We ran r2SCAN meta-GGA on Fe4AlGe (Pmc21) and found that its DOS at the Fermi level is 0.43 per eV per atom.